| formula | symmetry | method | result |
|---|---|---|---|
| Tb2Ni2Zn | Immm | r²SCAN | average interband ε₂ between 800 and 2500 nm 37 |
| theta-Al2O3 | - | r2SCAN with spin–orbit coupling | spin splitting of the valence band 0.00 meV; valence-band spin-splitting coefficient α 0.00 eV Å; SOC-induced conduction-band spin splitting 0.00 meV; coefficient α of the linear-in-k spin splitting in the conduction band 0.00 eV Å |
| Zr4AuZnC2 | P-6m2 | r²SCAN | first-neighbor distance r(Zr–C) 2.30 Å; first-neighbor distance r(Zr–Au) 2.95 Å; first-neighbor distance r(Zr–Zn) 3.00 Å |
| Ba2CaCuMn2F14 | C2/c | r2SCAN+U | on-site magnetic moment m_Cu -0.76 μ_B; on-site magnetic moment m_Mn 3.25 μ_B |